Computed values

- GaN(0001) (0.75 ML NH2 + 0.25 ML NH3, occupying all Ga top sites), etch step *Ga + *NH2 + HF(g) + HF(g) → *Ga-F + HF(g) + NH3(g) (HF turning NH2 into NH3, with a second HF as the proton's relay), 1.05 nm² supercell: r²SCAN+rVV10 (remark: the polar slab has an unscreened field) product-state Ga-F distance between the atoms intended to bond 3.60 angstrom